Computed values

V₂WRe [Fm3̄m] by r2SCAN → wavenumber of the most intense Raman band in the region above 50 cm⁻¹ 309 cm-1, maximum phonon frequency ω_max at the Gamma point (no NAC) 309 cm-1